First-principles data

Neutral antisite Au on the Sr sublattice (Au_Sr) in SrAuF4 in #140 (supercell size: 24 atoms) was studied in GGA-PBEsol, where its DOS near EF (about ±0.4 eV) equals 0.433 states/eV per atom.